Formula; Case; Method; Remark; Quadrupole coupling C_Q of ⁷¹Ga [MHz]
amorphous Ga₂O₃ (a-Ga₂O₃); Ga atom (bonded to 5 O at 1.86 to 2.04 Å), undefected host, quenched structure no. 4; r2SCAN with semicore states; "such values missed their lab check; a learned potential made the glass"; -18.8